First-principles data

Q: What does transition-state theory with Eckart tunneling on r2SCAN-D4//ωB97X-D3(BJ) give for the homogeneous gas-phase protolytic reaction between Al(C2H5)2(OH) and H2O producing Al(C2H5)(OH)2 and C2H6 (remark: the same calculation in ωB97M-V missed its lab check on rates; overstated, as the saddle lies below the reactants)?
A: The log10(k∞/cm³ molecule⁻¹ s⁻¹) at 100 °C is -10.2, the log10(k∞/cm³ molecule⁻¹ s⁻¹) at 200 °C is -10.9, the log10(k∞/cm³ molecule⁻¹ s⁻¹) at 300 °C is -11.3 and the log10(k∞/cm³ molecule⁻¹ s⁻¹) at 400 °C is -11.6.

Q: What does r2SCAN+rVV10 on r2SCAN geometries give for the recoil ejection of AlF from the surface of F-for-OH exchanged (3.6 nm⁻²) reconstructed amorphous Al2O3 with OH (outward kick normal to the surface on all of AlF including shared ligands, 4 Al-O and 1 F-Al bonds to the surface, Al 2.39 Å below the highest atom, A = 1.11 nm², T = 0 K) (remark: not checked against measurements; a learned potential made the glass)?
A: The energy cost of removing a neutral AlF group with both fragment and surface held rigid is 14.00 eV.

Q: What does r2SCAN+rVV10 give for the reaction Mg (adatom) + Ga (top layer) → Mg (top layer) + Ga (adatom) (incorporation of an adatom) on clean (110) face of GaSb (1.58 nm² supercell)?
A: The Bader atomic charge of Mg in the outermost layer is 1.49 e.

Q: What does ωB97M-V/SMD//B3LYP-D4 give for the aqueous cleavage of the Si-O bond of Si(OSiH3)2(O⁻)-OSiH3 (a cluster model of SiO2 in an alkali) by HF with H3O⁺ (extra explicit H2O: 3, etchant: 1 mol/L, preassociated, mechanism: associative) (remark: this method missed its lab check; in ωB97M-V/SMD it lies below a neighboring minimum, so is no barrier from that side)?
A: The relative Gibbs energy of TS2 (hydrogen transfer, 25 °C, separated reactants as zero) is -51.7 kJ mol⁻¹ and the free energy at 25 °C of the third activated complex (cleavage of the Si-O bond) with the separated reactants taken as zero is -50.1 kJ mol⁻¹.

Task: estimate the RPBE on PBEsol geometries result for Nb-site P impurity at the edge dislocation (b = 1/2⟨111⟩) in Nb in Im-3m (Burgers vector b = 1/2⟨111⟩, ξ = ⟨112⟩, glide on (110), linear defect density of 1 per 8.0 Å) (remark: the same calculation in r2SCAN missed its lab check in other metals).
Answer: Eb to the dislocation, positive if attractive 1.14 eV

Q: What does r2SCAN on r2SCAN+rVV10 geometries give for a surface O atom (bonded to Hf, and to C of the adsorbate; 0.6 Å above the adsorbate-free surface's top heavy atom) beside intact adsorbed Mo(CO)6 on HfO2(001) (monoclinic, clean surface) (surface coverage 0.95 nm⁻²) (remark: the surface is metastable, as it has a lower form; a bond of the surface opens)?
A: The net Bader charge of the oxygen atom in the ground state is -1.28 e and the net Bader charge of the core-ionized oxygen atom, core-hole charge included is -0.76 e.

Task: estimate the r2SCAN+rVV10 result for an isolated Ni adatom on strained Au(111) (in-plane εxx = εyy = −3%) (remark: the adatom is metastable, as it's lower once it enters or rearranges the surface).
Answer: shortest adatom–Au bond length at the global-minimum site 2.48 angstrom, adatom height at the lowest-energy site, relative to the outermost atom of the clean surface 1.82 angstrom, QTAIM (Bader) charge at the minimum-energy site 0.44 e and unsigned Hirshfeld spin moment of the adatom in its ground-state adsorption site 1.20 Bohr magnetons

Task: estimate the HSE06 ΔSCF on r2SCAN geometries result for an O atom (neighbours Zn at 2.06 Å (which has 4 O), In at 2.14 Å (3 O), In at 2.18 Å (6 O), In at 2.22 Å (6 O); 2.82 Å from the defect) at an O vacancy holding one H (charge -1; as H on metal; the missing O was bonded to 3 In; nearest metals In at 1.8 Å, In at 2.1 Å, In at 2.7 Å, In at 3.5 Å and In at 3.6 Å) in amorphous In-Zn oxide (In:Zn = 2:1) (remark: not checked against measurements; a learned potential made the glass; it may ionize in a larger cell; metals trap two of the electrons, and in HSE06 such forms are almost never as stable as charge +1; without the cell's charged background, about 0.2 eV higher per unit of positive charge).
Answer: EB(O 1s) − ⟨EB(O 1s, defect-free film)⟩ -0.03 eV

Q: What does harmonic transition-state theory on optB88-vdW//rev-vdW-DF2 give for the reaction CH3CH(CH3)OH* → CH3C(CH3)OH* + H* on Ir(111) precovered with 2.9 PF3 per nm² (1.03 nm² cell) (remark: the same calculation in rev-vdW-DF2 missed its lab check on clean surfaces' barriers; may be too fast, as any rise to the separated fragments isn't counted)?
A: The log10 of the forward rate constant in s⁻¹ at 200 °C is 6.6, the log10 of the forward rate constant in s⁻¹ at 300 °C is 7.8 and the log10 of the forward rate constant in s⁻¹ at 400 °C is 8.7.

Task: estimate the RPBE on r2SCAN geometries result for the recoil ejection of I from the surface of Si(100)-(2×1), with one H on each dimer atom, then modified (H replaced by I: 5.1 per nm²) (kick along the outward normal to the I atom, which has 1 I-Si bond to the surface and is outermost, 1.18 nm² cell at 0 K) (remark: the same calculation in r2SCAN missed its lab check on differences between elements' cohesive energies).
Answer: ΔE for removal of neutral I to infinity (all atoms frozen) 2.48 eV

Task: estimate the r²SCAN result for the recoil ejection of SiO from the surface of initially bare β-Si3N4(10-10), then modified (2 N replaced by 3 O: 3.0 per nm²) (kick along the outward normal to the group SiO as a whole with ligands that it shared with its neighbours, which has 1 Si-N, 2 Si-O and 1 O-Si bonds to the surface and whose Si lies 1.04 Å below the highest atom, 1.32 nm² cell at 0 K) (remark: not checked against measurements).
Answer: energy cost of removing a neutral SiO group with both fragment and surface held rigid 15.42 eV

Q: What does r2SCAN+rVV10 give for the band of the Si-O stretch of OH bonded to Hf and Si (one mode per cell) at the reacting site before the step O-HfBr3* + H → O-HfBr2* + HBr (earlier: HfBr4 binds at O-H and loses Br as HBr) on α-cristobalite SiO2(101) with 4.9 single silanols per nm² (1.6 nm² cell) (remark: not checked against measurements; less sure, as it couples to atoms that were held)?
A: The IR band intensity per simulation cell (electric field along the surface normal) is 39 km/mol.

Q: What does DD-PBE0 on HSE06 geometries give for Cd on Ge's site in rutile GeO2 in P42/mnm (charge -1, spin 1/2, about D2h symmetry, nucleus: Ge with 6 O at 1.85 to 1.91 Å, 3.45 Å from the atom with the most spin, mean of 4 alike) (remark: the isotropic part lacks core polarization)?
A: The ⁷³Ge Fermi contact hyperfine interaction is 3.96 MHz and the ⁷³Ge axial hyperfine parameter b (defined by A∥ = a + 2b) is -0.14 MHz.

Q: What does r²SCAN give for O diffusion along the coincidence-site-lattice interface between Ir(111) and Ta-terminated WC-structured TaN(0001) (16:13 heterointerface supercell, azimuthal angle 13.9°, misfit strain of 2.7% and 2.7% accommodated in TaN) (remark: this method missed its lab check; an idealized interface)?
A: The energy of substitutional O above the most favourable O configuration there is 1.13 eV and the energy penalty for interstitial occupancy by O relative to its most stable state there is 0.00 eV.

Task: estimate the DD-r2SCAN result for S on N's site next to a vacancy of B in BN in F-43m (in its lowest form at each charge) (remark: not checked against measurements).
Answer: relaxation volume for q = -2, EF at the VBM 9.1 Å³, relaxation volume for q = -2, EF at the CBM 7.9 Å³, slope of defect formation energy vs. (001) biaxial tensile strain, charge state -2, Fermi level at VBM -367 meV/%, lowest slope of formation energy vs. tensile strain among defect orientations, uniaxial stress along [110], charge -2, Fermi level at the valence band maximum -241 meV/% and upper limit over orientations of the formation energy vs. tensile strain slope, uniaxial stress along [110], charge -2, Fermi energy at the valence band edge -129 meV/%

Task: estimate the r2SCAN+rVV10 result for the reaction Zr(CO)* + 4 F* → Zr vacancy + ZrF4(CO)(g) at a top Zr atom (originally bonded to 6 F; already out on the surface, 6.4 Å from its lattice site) on ZrO2(-111) (monoclinic, fluorinated surface, 18.0 F/nm²) (restructured surface, 1.33 nm² supercell) (remark: not checked against measurements; a state may be metastable; the surface has many rebuilt forms, and lower ones may exist; the surface is metastable, as it has a lower form).
Answer: E_des(etch product) 2.77 eV

Q: What does RPBE//rev-vdW-DF2 give for the loss of one H atom from adsorbed (CH3)3CNH2 to the Ru(0001) surface, leaving CH3C(CH2)(CH3)NH2* and H*, at a CH2CHCH2 precoverage of 2.9 per nm² (supercell area of 1.02 nm²) (remark: any barrier to entering the layer is left out)?
A: The transition-state energy referenced to the vapour-phase reactant is 1.67 eV.

Q: What does PBE0-D3(BJ)//ωB97X-D3(BJ) give for the gas-phase dissociative electron attachment e⁻ + WCl5(OtBu) → WCl5 + OtBu⁻ (remark: not checked against measurements)?
A: The thermochemical threshold Eth(0 K) is 1.27 eV.

Q: What does HSE06-D3(BJ)//r2SCAN+rVV10 give for the etch step (*Ge)GeCl3 + HCl(g) → *GeH + GeCl4(g) (HCl breaking the last Ge-Ge back bond; once the site has reacted with 2 Cl2) on (2×1)-reconstructed Si0.5Ge0.5(100) surface with each dimer atom terminated by one chlorine atom (site: Ge, initial bonds (Å): Cl 2.17, Cl 2.17, Cl 2.18, Ge 2.57, bond broken: 2.57 Å, cell area: 1.22 nm²) (remark: includes the strain of a crowded layer; its k-points omit Γ, so the gap may be too wide; may include the relief of strain in an etched pit; one random arrangement of the alloy)?
A: The calculated Eg (thin slab with surface states, after the step, any gaseous product desorbed) is 2.06 eV, the vacuum-aligned highest occupied level of the product slab, free of gaseous products is -6.62 eV and the slab LUMO energy vs. vacuum after reaction, with any gas-phase product removed is -4.56 eV.

Task: estimate the LDA result for layered hexagonal (held flat) GaN with Mg on 8.33% of the cation sites and Hf on 8.33% of the cation sites (clamped to the wurtzite phase's (0001) plane at 0% biaxial strain, one quasi-random Ga40Mg4Hf4N48 cell) (remark: not checked against measurements).
Answer: lattice constant a 3.203 angstrom and c lattice parameter 4.913 angstrom

Q: What does rev-vdW-DF2 give for the reaction SiH2I2* → SiHI2* + H* on Co/Si-terminated CoSi(100) precovered with 20.5 Co per nm² (1.17 nm² cell) (remark: this method missed its lab check on clean surfaces' barriers; an adsorbed state may be short-lived; it may split as it lands; the saddle is mainly another motion than the bond's breaking; further bonds break past the saddle)?
A: The forward barrier Ea,fwd, referenced to the adsorbed reactant is 0.07 eV.

Q: What does r²SCAN give for Mg substituting for Ti at the coincidence interface of C54 TiSi2(001) with Si-terminated 3C-SiC(111) (substituting on the most open Ti site, one solute atom per 0.59 nm², matched at 3:7 surface cells, rotated by 10.7°, SiC strained by 1.6% and 1%, with a the shortest axis and c the longest) (remark: not checked against measurements; an idealized interface, with no sites tried inside the SiC)?
A: The energy of the segregated solute minus that of the solute on a substitutional site in bulk TiSi2 is -0.30 eV.

Q: What does r2SCAN+rVV10 give for the band of the torsion of CH3 bonded to three Mo (one mode per cell) at the reacting site after the step Pt(MeCp)Me3 → Pt(MeCp)Me2* + Me* on clean Mo(110) surface (1.1 nm² surface cell) (remark: such values missed their lab check in r2SCAN+rVV10; other bonds also changed, which the equation doesn't show; the product may have lower forms)?
A: The harmonic vibrational frequency is 405 cm-1 and the harmonic wavenumber after deuteration (H → D) is 291 cm-1.

Q: What does LAK on r2SCAN geometries give for a Ga atom (bonded to 4 O; 3.33 Å from the defect) at an O vacancy (charge +2; the missing O was bonded to 3 Ga; nearest metals Ga at 2.0 Å, Ga at 2.1 Å, Ga at 2.7 Å, Ga at 2.9 Å and Ga at 3.3 Å) in gallium zinc oxide (amorphous, 5 Ga per 1 Zn) (remark: such values missed their lab check; a learned potential made the glass; includes a lasting rearrangement of the glass)?
A: The ⁷¹Ga NMR quadrupolar coupling parameter C_Q is 16.7 MHz.

Q: What does ωB97M-V/SMD//B3LYP-D4 give for F⁻ attack on a GeH2F-SiH3 cluster representing SiGe with Ge–Si bond rupture in aqueous medium (direct mechanism with no adduct intermediate, 3 additional explicit waters, etchant concentration 1 mol/L) (remark: this method missed its lab check; ωB97M-V's barriers for Ge and SiGe are far above those from measured etch rates)?
A: The gas-phase electronic component of the free-energy barrier at 25 °C is 55.8 kJ mol⁻¹, the solvation contribution to the Gibbs free energy of activation (implicit solvent, 25 °C) is 37.0 kJ mol⁻¹, the zero-point correction to the Gibbs free energy barrier at 25 °C is 2.8 kJ mol⁻¹, the thermal enthalpy term ΔH‡_therm of the Gibbs energy of activation at 25 °C is 1.9 kJ mol⁻¹ and the entropic barrier −TΔS‡ at 25 °C is 46.9 kJ mol⁻¹.

Task: estimate the transition-state theory on rev-vdW-DF2//r2SCAN+rVV10 result for the reaction F* + H* → HF (ligand's removal by adsorbed hydrogen; following HF → F* + H*) on W(110) clean surface (1.13 nm² supercell) (remark: not checked against measurements; the products lie above the transition state).
Answer: log10 of the rate constant in s⁻¹ at 100 °C -8.7, log10 of the rate constant in s⁻¹ at 200 °C -4.1, log10 of the rate constant in s⁻¹ at 300 °C -1.0 and log10 of the rate constant in s⁻¹ at 400 °C 1.1

Q: What does r²SCAN give for atomic Ti incorporated interstitially in silicon-rich a-SiN:H ([H] = 13 at.%) (Fermi level at the middle of the band gap) (remark: not checked against measurements; the glass is a bond-switching model; no lower charge was tried)?
A: The ground-state charge state is 0.00 e.

Task: estimate the ωB97M-V//ωB97X-D3(BJ) result for an intermediate of the gas-phase silylation Mo(N(CH3)2)4 + SiH2Cl2 → Mo(N(CH3)2)3(SiHCl2) + HN(CH3)2 (singlet, whose only reacting bonds are the old Mo-N and the new H-N) (remark: not checked against measurements).
Answer: enthalpy at 298 K with respect to the infinitely separated reactants 64.7 kJ mol⁻¹

Task: estimate the PBE0-D3(BJ) on r2SCAN+rVV10 geometries result for the reaction Zn-O + HBr → Zn-Br + H-O of one molecule with one Zn-O bond in amorphous-phase InGaZnO4 (one representative bond, r = 2.01 Å, attacked atom Zn (neighbors O ×4), leaving atom O (neighbors Zn ×2, In ×2, angles to the bond 107°/118°/127°)) (remark: the same calculation in r2SCAN+rVV10 missed its lab check on reaction energies; a learned potential made the glass; other bonds change too; the search is unsure in glasses with a metal; the molecule falls apart with no barrier).
Answer: reaction energy relative to the gas-phase molecule and the pristine glass (negative = exothermic) 0.89 eV

Task: estimate the r²SCAN result for an In atom (bonded to 5 O; 3.66 Å from the defect) at interstitial H (charge +1; as a hydroxyl; nearest metals Zn at 2.4 Å, In at 2.7 Å, In at 2.7 Å, Zn at 2.9 Å and Zn at 3.0 Å) in amorphous In-Ga-Zn-O (In:Ga:Zn = 2:1:3) (remark: such values missed their lab check, which had only other elements; a learned potential made the glass; the sign means little, as η is near 1).
Answer: ¹¹⁵In quadrupolar coupling constant C_Q 120 MHz and electric field gradient asymmetry parameter 0.95

Q: What does rev-vdW-DF2 give for CH3NCH adsorbed on Al-terminated D023-ZrAl3(110)?
A: The closest C(ads)–Al(surf) contact is 2.00 angstrom, the closest N(ads)–Al(surf) contact is 1.95 angstrom, the maximum C–H bond distance in the adsorbate is 1.11 angstrom and the maximum C–N bond distance in the adsorbate is 1.46 angstrom.

Q: What does PBEsol give for a kink in a ledge lying along [1-10] on the (110) surface plane of Rh in Fm-3m (non-reconstructed (10 11 -2) vicinal slab, 10.7 Å kink separation, 9.9 Å terrace width, mean for 11-coordinate rhodium atoms counting bonds up to 3.20 Å)?
A: The displacement u⊥ from the bulk lattice site (normal to the vicinal plane, positive outwards) is 0.03 angstrom, the mean bond strain with respect to the bulk crystal is -0.4 % and the centroid of the occupied d-projected DOS with respect to EF is -3.00 eV.